DFT results

Crystal  Space group  Method  Volume per atom [Å³/atom]
cubic GaFeGe  F$\bar{4}$3m, No. 216  DFT-HSE06  15
orthorhombic Al$_{3}$BAs$_{4}$  Amm2, No. 38  DFT-PBEsol  20